Simulation summary

According to r²SCAN, SrLaAgSeTe2 (space group Cmcm) has a volume of 31 Å3/atom. At the r²SCAN level, BAl3P3As (space group Pmm2) shows a volume of 19 Å3/atom. According to HSE, K2SiN2 (space group I4/mmm) has a volume of 22 Å3/atom. According to r²SCAN, Co4Ti3Al (space group Im-3m) has a volume of 13 Å3/atom. According to GGA-PBEsol, HfAl2Si (space group Cmcm) has a volume of 16 Å3/atom. At the DFT-LDA level, Y2PtAu (space group Amm2) shows a volume of 22 Å3/atom. At the r²SCAN level, antiperovskite Co3MgC (space group Pm-3m) (remark: doubtful: the cell isn't fully relaxed) shows a volume of 11 Å3/atom. At the vdW-DF2 level, CsSrCO3F (space group P-6m2) shows a volume of 19 Å3/atom.